When monoclinic NbSe4Ti (C2/m, monoclinic) is calculated with DFT-HSE06 (remark: doubtful: it includes the strain energy of another functional's geometry), the enthalpy of formation is -0.83 eV per atom.